DFT results

compound & case & theory & r$_{min}$(C–F), charge state q = +5 [angstrom] & C off-site displacement, q = +5 [angstrom] \\
\hline
rhombohedral AlF$_{3}$ & substitutional C impurity at the F site (C$_{F}$) & r2SCAN & 1.31 & 1.32 \\